Calculated properties

compound & symmetry & system & theory & remark & result \\
\hline
monoclinic InGaZnO₄ (indium gallium zinc oxide) & P2/m & Hg incorporated on the Ga sublattice (Hg_Ga), ordered cation arrangement, net magnetization 1 μB (q = 0), 0 μB (q = -1) & DD-r²SCAN & such values missed their lab check & vertical emission energy for radiative capture of an electron by the defect in charge state 0 1.55 eV; E_abs for electron photoemission to the conduction band from q = -1 (vertical) 3.24 eV; Eem^vert (h⁺ capture, initial q = -1) 0.84 eV; vertical excitation energy from the VBM to the defect level, initial charge state 0 2.53 eV \\
Cu atom inserted into amorphous CaMgSi₂O₆ & - & total charge +1, EF halfway between the band edges, sample mean over cells with the metal at each cell's lowest-energy site & HSE06 on r²SCAN geometries & not checked against measurements; a learned potential made the glass & E_sol (ref. free Cu atom) -2.47 eV \\
gaseous Ti(O)H & - & name: hydridooxotitanium & PBE0-D3(BJ)//ωB97X-D3(BJ) & not checked against measurements & IP_vert 8.19 eV; adiabatic ionization energy (AIE) 7.73 eV; vertical first electron affinity 1.12 eV; adiabatic electron affinity (AEA) 1.19 eV; negative-ion vertical detachment energy 1.23 eV \\
interstitial carbon at an asymmetric 22° grain boundary in hexagonal close-packed ruthenium, boundary planes (10 9̄ 1̄ 7)/(5 1̄1 6 7) & - & ML-potential energy ranking 74 of 101 (1 = lowest energy), solute loading 0.84 atoms per nm² & r²SCAN + Landauer transport & this method missed its lab check on pure metals' clean boundaries & ΔγGB (specific resistance change from the clean GB) 0.016 fΩ m²; area-normalized resistance 0.678 fΩ m²; mean electron reflection probability for incidence from the (10 9̄ 1̄ 7) grain 51.3 %; mean electron reflection probability for incidence from the (5 1̄1 6 7) grain 52.4 %; Landauer conductance per unit area 0.7649 ×10¹⁵ S/m² \\